First-principles data

formula; space group; functional; remark; V/N [Å³/atom]
Hg1 In4 Sb4 Te1; R3m, No. 160; r2SCAN meta-GGA; -; 35.4
Al2 Fe6 Ga3 In1; Cm, No. 8; r2SCAN meta-GGA; doubtful; 13.7